HSE06 gives a single As vacancy near where Al₂O₃ meets the Ga-terminated (001) face of GaAs (1.7 Å into the GaAs from interface 1, its upper cation-terminated (001) face against Al₂O₃) (remark: one site in one model; one charge is only metastable; the defect moves or rebonds away from this site; includes a wider rearrangement of the stack; a lower state of another sort isn't counted; this method missed its lab check) an energy of the +2/+1 transition level relative to the valence-band edge of GaAs of -0.11 eV. HSE06 predicts that V_O near the HfO₂/GaAs(110) interface (site 0.0 Å inside GaAs from interface 1, where the upper (110) face of GaAs meets HfO₂, with 1 Ga and 1 Hf nearest neighbours) (remark: one site in one model; a metastable level; this method missed its lab check) has an energy of the +2/+1 transition level relative to the valence-band edge of GaAs of 0.04 eV, an EC − Et (+2/+1, GaAs) of 1.21 eV, a (+2/+1) charge transition level above the a-HfO₂ VBM of 3.53 eV, a separation between the amorphous HfO₂ conduction-band edge and the +2/+1 trap level, EC − Et of 2.02 eV, an energy of the 0/-1 transition level relative to the valence-band edge of GaAs of 1.24 eV and an EC − Et (0/-1, GaAs) of 0.01 eV.